Calculated properties

| Crystal | Symmetry | Case | Theory | Result |
|---|---|---|---|---|
| Ge3Si3N8 | Cc | at 20 GPa | r²SCAN | longest distance from Si to its first shell of neighbours 1.720 Å; change in volume -8.024 % |
| Pb3Si5 | Pmm2 | - | r²SCAN | longest distance from Si to its first shell of neighbours 2.666 Å |
| W2GeSi3 | Pm | +1.5% uniaxial strain along [001] | r²SCAN | longest distance from Si to its first shell of neighbours 2.742 Å; mean transverse strain -0.212 % |
| VMo3Ge4Si4 | Imm2 | +2.4% biaxial strain in the (001) plane | GGA-PBE | longest distance from Si to its first shell of neighbours 2.780 Å; strain normal to the (001) plane -0.975 % |